Compound & Symmetry & System & Functional & Remark & Result \\
\hline
cotunnite HfO$_2$ & - & substitutional Nb impurity at the Hf site (Nb$_\text{Hf}$) & hybrid DFT (HSE06) & - & donor level (+1/0) above E$_v$ 3.52 eV; donor level (+1/0) below E$_c$ 1.46 eV; acceptor level (0/-1) above E$_v$ 4.06 eV; acceptor level (0/-1) below E$_c$ 0.92 eV \\
Tl3SbS3 & R3m & N on S's site & hybrid DFT (HSE06) & - & double donor level (+2/+1) above E$_v$ 0.57 eV; double donor level (+2/+1) below E$_c$ 1.36 eV; transition level (+1/-1) above E$_v$ 0.89 eV; transition level (+1/-1) below E$_c$ 1.04 eV \\
β-Ga$_2$O$_3$ & - & H-C pair (H$_\text{i}$–C$_\text{O}$) & PBE0 & - & transition level (+3/+1) above E$_v$ 2.71 eV; transition level (+1/-1) above E$_v$ 3.00 eV \\
CsNbB2O6 & Pmn21 & Cs vacancy & r²SCAN with HSE06 band edges & further charges may be stable & acceptor level (0/-1) above E$_v$ 1.23 eV; acceptor level (0/-1) below E$_c$ 3.59 eV \\
triclinic SrBi$_6$O$_4$(PO$_4$)$_4$ & P-1 & O self-interstitial (O$_\text{i}$) & r²SCAN with HSE06 band edges & - & transition level (+4/+3) above E$_v$ 0.34 eV; transition level (+4/+3) below E$_c$ 4.59 eV; triple donor level (+3/+2) above E$_v$ 0.73 eV; triple donor level (+3/+2) below E$_c$ 4.20 eV; double donor level (+2/+1) above E$_v$ 0.82 eV; double donor level (+2/+1) below E$_c$ 4.11 eV \\
monoclinic Bi$_5$O$_7$(NO$_3$) & P2$_1$/c & substitutional Pb impurity at the Bi site (Pb$_\text{Bi}$), Wyck. 4e, frac. coords [0.3, 0.56, 0.41] & hybrid DFT (HSE06) & - & triple donor level (+3/+2) above E$_v$ 0.25 eV; triple donor level (+3/+2) below E$_c$ 3.66 eV \\
rutile SnO2 & P42/mnm & Al on Sn's site next to Nb on Sn's site & PBE0 & - & donor level (+1/0) above E$_v$ 0.77 eV \\
BaSnS3 & Pnma & interstitial Sn & hybrid DFT (HSE06) & further charges may be stable & transition level (+4/+2) above E$_v$ 0.50 eV; transition level (+4/+2) below E$_c$ 1.18 eV; transition level (+2/0) above E$_v$ 0.98 eV; transition level (+2/0) below E$_c$ 0.71 eV \\
ZnBeTe2 & Pmn21 & Al on Zn's site & hybrid DFT (HSE06) & - & transition level (+1/-1) above E$_v$ 1.96 eV; transition level (+1/-1) below E$_c$ 0.61 eV \\
monoclinic Sr$_2$Zr$_3$O$_8$ (strontium zirconium oxide) & C2/m & substitutional Pr impurity at the Sr site (Pr$_\text{Sr}$) & r²SCAN with HSE06 band edges & further charges may be stable; 4f levels left out & donor level (+1/0) above E$_v$ 4.87 eV; donor level (+1/0) below E$_c$ 0.64 eV \\
K2MgH4 & I4/mmm & Sr on K's site & r²SCAN with HSE06 band edges & - & donor level (+1/0) above E$_v$ 4.39 eV; donor level (+1/0) below E$_c$ 0.12 eV \\
barytocalcite BaCa(CO$_3$)$_2$ & - & substitutional La impurity at the Ca site (La$_\text{Ca}$) & hybrid DFT (HSE06) & further charges may be stable & transition level (+1/-1) above E$_v$ 4.98 eV; transition level (+1/-1) below E$_c$ 1.74 eV; transition level (-1/-3) above E$_v$ 5.97 eV; transition level (-1/-3) below E$_c$ 0.75 eV \\